Calculated properties

1. vanadium selenide (VSe₂) in R3m, under an applied pressure of 1 GPa: rVV10 (remark: without LO-TO splitting) highest optical phonon frequency at Γ 318 1/cm
2. titanium nickel silicide (TiNi₆Si₄) in P6̄m2: PET-OMat-S (machine-learned potential) (remark: without LO-TO splitting) highest optical phonon frequency at Γ 442 1/cm
3. γ-TiAl in P4/mmm, -3% uniaxial strain along [001], other dimensions held: hybrid DFT (HSE06) (remark: without LO-TO splitting) highest optical phonon frequency at Γ 325 1/cm
4. ordered Ga₀.₆In₀.₄Bi in I4̄m2: PET-OMat-S (machine-learned potential) (remark: without LO-TO splitting) highest optical phonon frequency at Γ 170 1/cm
5. cesium cadmium arsenide (CsCdAs) in P4/nmm: DFT-PBEsol (remark: without LO-TO splitting) highest optical phonon frequency at Γ 169 1/cm
6. HfTaWMo intermetallic in Cmm2: PET-OMat-S (machine-learned potential) (remark: without LO-TO splitting) highest optical phonon frequency at Γ 182 1/cm
7. InGa₄P₂As₃ in R3m, +2.4% biaxial strain parallel to (0001), zero out-of-plane strain: hybrid DFT (HSE06) (remark: without LO-TO splitting) highest optical phonon frequency at Γ 364 1/cm
8. copper hafnium nitride (CuHf₃N₄) in Pm3̄m: hybrid DFT (HSE06) (remark: without LO-TO splitting) highest optical phonon frequency at Γ 566 1/cm